DFT results

crystal; symmetry; theory; remark; heat of formation [eV per atom]
Ca3Ag2Zn; Cmmm; r²SCAN; doubtful: it includes the strain energy of another functional's geometry; -0.25
CoLa4Te2; I4/mmm, tetragonal; PBEsol; -; -0.89
Sb4STe5; Pm, monoclinic; vdW-DF-cx; doubtful: it includes the strain energy of another functional's geometry; -0.14
Al2Ni3PdHf2; P3m1, trigonal; r2SCAN+rVV10; -; -0.68
AgHg2GaSe3S; Cm; HSE06; -; -0.44
In5ZnLa6; Cmmm, orthorhombic; SOGGA; doubtful: it includes the strain energy of another functional's geometry; -0.47
SnPb3Se4; Cmmm, orthorhombic; optPBE-vdW; -; -0.57
La2Sc3; R-3m; PBEsol; -; 0.06
Ta2ScLuO8; P2, monoclinic; LDA; doubtful: it includes the strain energy of another functional's geometry; -3.56
Co3Mo2Nb2; P3m1, trigonal; HSE06; -; 0.28
AgCuGa2Se4; I-4; r²SCAN; -; -0.55
Ce4B3C5; Pmm2, orthorhombic; HSE06; doubtful: it includes the strain energy of another functional's geometry; -0.46
Ta10Ge5Si; I422, tetragonal; r²SCAN; -; -0.45
Al5Ni4Ru; C2/m, monoclinic; SevenNet-l3i5 (machine-learned potential); -; -0.70
Sr4Ca3; I4/mmm; optB88-vdW; doubtful: it includes the strain energy of another functional's geometry; 0.03
SnZnRhRu; F-43m, cubic; HSE06; doubtful: it includes the strain energy of another functional's geometry; -0.49
Zn2CdMg2Se5; I-4m2, tetragonal; PBEsol; -; -0.85
La8IrPt5; I-4; PET-OMAD-S (machine-learned potential); -; -1.02
Au3Pt; P-6m2, hexagonal; HSE06; doubtful: it includes the strain energy of another functional's geometry; 0.02
AlPd2S3; Cm, monoclinic; HSE06; doubtful: it includes the strain energy of another functional's geometry; -0.69
La7YHf6; Amm2; PET-OMAD-S (machine-learned potential); -; 0.13
AuBa2P; R3m, rhombohedral; r2SCAN+SOC; doubtful: it includes the strain energy of another functional's geometry; -1.00
AlZnPd4Zr2; P-3m1, trigonal; PET-OMat-S (machine-learned potential); -; -0.75
BiSb3SeTe5; Cm, monoclinic; PET-OMAD-S+D3(BJ) (machine-learned potential); -; -0.16
SnGe3C4; Cm, monoclinic; PBEsol; -; 0.73
C54 TiGe2; Fddd; r²SCAN; -; -0.40
Ni3Ir2CoGeSi5; Pmm2, orthorhombic; r²SCAN; -; -0.36
Pd3Ti2; Cmcm, orthorhombic; vdW-DF2; doubtful: it includes the strain energy of another functional's geometry; -0.48
Cr2RhRuP4; Pm, monoclinic; HSE06; "not the ground state; doubtful: the cell isn't fully relaxed"; -0.62
CuIr2O6; P4_2/mnm, tetragonal; vdW-DF-cx; doubtful: it includes the strain energy of another functional's geometry; -0.89
SnPb2S2Te; P-3m1, trigonal; HSE06; -; -0.42
Al2Y6C; Fm-3m, cubic; LDA; doubtful: it includes the strain energy of another functional's geometry; -0.33